Simulation summary

WC run on NiCu (#194) finished: computed band-gap energy = 0.0 eV
HISS run on K2CuCoH6, (11-20)-oriented slab, thickness: approx. 11 Å, indexing: ordered cell, substitution: Cl for outermost H finished: computed band-gap energy = 2.3 eV
HSE06 run on FeRuP2 (#5) finished: computed band-gap energy = 0.0 eV
HSE12s run on RbMnO4 (#62) finished: computed band-gap energy = 3.7 eV
r²SCAN+D4 run on Cu2Ag7 (#162) finished: computed band-gap energy = 0.0 eV
optPBE-vdW run on Hf2Pt3 (#69) finished: computed band-gap energy = 0.0 eV
evGW0@r²SCAN run on Hf2S3Se (#6) finished: computed band-gap energy = 1.8 eV
HSE06 run on Au4In2SnSb (#25) finished: computed band-gap energy = 0.0 eV